We ran r2SCAN+U on NaNi(SO4)F in C2/c and found that its total magnetic moment per atom is 0.00 Bohr magnetons per atom. When Sr3Ga2P4 in C2/c (temp. 300 K) is calculated with r2SCAN, the κ_lat (a axis) is 2.4 W/m·K, the LTC along the b-axis is 2.4 W/m·K and the κL along c is 2.2 W/m·K. We ran r2SCAN on Rb2Se2O7 in C2/c and found that its frequency of the strongest IR mode is 931 cm-1, its intensity of the strongest infrared line is 734 km/mol, its total infrared intensity is 3314 km/mol and its highest longitudinal-optic (LO) polar mode frequency is 986 cm-1. We ran HSE06 on Ag2Zn(SCN)4 in C2/c and found that its optical permittivity ε_opt is 3.22, its index of refraction (n) is 1.80, its birefringence δ is 0.229, its optical reflectivity at photon energies below Eg is 0.081 and its electronic polarizability is 30.8 Å³ per formula unit. We ran HSE06 on K3(B12H12)Br in R-3m and found that its optical permittivity ε_opt is 2.84, its index of refraction (n) is 1.69, its birefringence δ is 0.010, its optical reflectivity at photon energies below Eg is 0.065 and its electronic polarizability is 28.9 Å³ per formula unit. We ran r2SCAN on BeCdSn2P4 in I-4 and found that its rms deviation of beryllium atoms from their equilibrium positions along one axis at 0 K is 7.0 pm, its rms deviation of beryllium atoms from their equilibrium positions along one axis at room temperature is 10.0 pm, its rms deviation of phosphorus atoms from their equilibrium positions along one axis at 0 K is 4.9 pm, its rms deviation of phosphorus atoms from their equilibrium positions along one axis at room temperature is 8.7 pm, its rms deviation of cadmium atoms from their equilibrium positions along one axis at 0 K is 4.3 pm and its rms deviation of cadmium atoms from their equilibrium positions along one axis at room temperature is 10.5 pm. We ran HSE06 with spin–orbit coupling on HfS3 in Cmcm and found that its Seebeck coefficient at zero doping and T = 900 K is -455 uV/K. We ran HSE06 on MgHgSe2 in Cm and found that its optical permittivity ε_opt is 6.22, its index of refraction (n) is 2.49, its birefringence δ is 0.076, its optical reflectivity at photon energies below Eg is 0.183 and its electronic polarizability is 16.6 Å³ per formula unit.